DFT (r2SCAN) run on BaPdGe2 (space group R-3m) finished: formation energy from the elements = -0.66 eV/atom
DFT (r2SCAN) run on SrIn4 (space group C2/m) finished: formation energy from the elements = -0.41 eV/atom
r2SCAN+rVV10 run on C20H10La2O18 (space group P-1) finished: formation energy from the elements = -1.04 eV/atom
r2SCAN+rVV10 run on LaPrGeCl2 (space group P3m1) finished: formation energy from the elements = -1.98 eV/atom
r2SCAN+rVV10 run on C9H15BN8 (space group P-1) finished: formation energy from the elements = -0.06 eV/atom
r2SCAN+rVV10 run on Y7FeI12 (space group R-3) finished: formation energy from the elements = -1.36 eV/atom
r2SCAN+rVV10 run on BaGa2SnS6 (space group C2/c) finished: formation energy from the elements = -1.06 eV/atom
DFT (r2SCAN) run on K5IrO6 (space group C2/m) finished: formation energy from the elements = -1.35 eV/atom
DFT (r2SCAN) run on ZrPd4Pt (space group Cmmm) finished: formation energy from the elements = -0.67 eV/atom
r2SCAN+rVV10 run on NbSe3 (space group P2_1/m) finished: formation energy from the elements = -0.77 eV/atom
r2SCAN+rVV10 run on C12H24Br2FeN24O6 (space group P-1) finished: formation energy from the elements = -0.12 eV/atom
DFT (r2SCAN) run on SrAl2Si2O8 (space group P21/c) finished: formation energy from the elements = -3.27 eV/atom
DFT (r2SCAN) run on CaRu4Ge6 (space group I-42m) finished: formation energy from the elements = -0.33 eV/atom
DFT (r2SCAN) run on Eu2NiPdGa4 (space group Amm2) finished: formation energy from the elements = -0.62 eV/atom
DFT (r2SCAN) run on MgPt7Bi2P2 (space group I4/mmm) finished: formation energy from the elements = -0.56 eV/atom
DFT (r2SCAN) run on Ba3Mg7Pt4 (space group C2/m) finished: formation energy from the elements = -0.61 eV/atom